Calculated properties

Formula & Symmetry & Method & Formation energy from the elements [eV atom⁻¹] \\
\hline
Ti4WIn3 & P4/mmm & r2SCAN meta-GGA & -0.20 \\